DFT results

r2SCAN+rVV10 with HSE06 band edges gives F-43m NbFeSb(110) on P21/c La2SiO5(010) a valence offset (film less substrate) of 3.41 eV and a conduction offset (film less substrate) of -1.58 eV.
r2SCAN+rVV10 with HSE06 band edges gives a monoclinic As2Se3 (010)/cubic InP (110) stack a valence offset (film less substrate) of -0.30 eV and a conduction offset (film less substrate) of 0.28 eV.
r2SCAN+rVV10 with HSE06 band edges gives a chalcopyrite AgInTe2 (110)/chalcopyrite ZnSnSb2 (110) stack (remark: not checked against measurements) a valence offset (film less substrate) of -0.52 eV and a conduction offset (film less substrate) of -0.09 eV.
r2SCAN+rVV10 with HSE06 band edges gives a rhombohedral YOF (0001)/orthorhombic Ca2SnO4 (010) stack a valence offset (film less substrate) of -0.07 eV and a conduction offset (film less substrate) of 2.11 eV.